Calculated properties

## gaseous MoF5Cl, name: chloropentafluoromolybdenum
binary-encounter-Bethe (BEB) theory on Hartree-Fock orbitals with an ωB97M-V threshold results
remark: not checked against measurements; Hartree-Fock's electronic state may differ from DFT's
15 eV total electron ionisation (EI) cross-section: 0.329 Å²
20 eV total electron ionisation (EI) cross-section: 1.35 Å²
30 eV total electron ionisation (EI) cross-section: 4.50 Å²
50 eV total electron ionisation (EI) cross-section: 8.08 Å²
70 eV total electron ionisation (EI) cross-section: 9.59 Å²
100 eV total electron ionisation (EI) cross-section: 10.3 Å²

## gaseous Ta(CF3)F4, name: tetrafluoro(trifluoromethyl)tantalum
binary-encounter-Bethe (BEB) theory on Hartree-Fock orbitals with an ωB97M-V threshold results
remark: not checked against measurements; Hartree-Fock's electronic state may differ from DFT's
15 eV total electron ionisation (EI) cross-section: 0.159 Å²
20 eV total electron ionisation (EI) cross-section: 0.631 Å²
30 eV total electron ionisation (EI) cross-section: 3.70 Å²
50 eV total electron ionisation (EI) cross-section: 7.57 Å²
70 eV total electron ionisation (EI) cross-section: 9.47 Å²
100 eV total electron ionisation (EI) cross-section: 10.6 Å²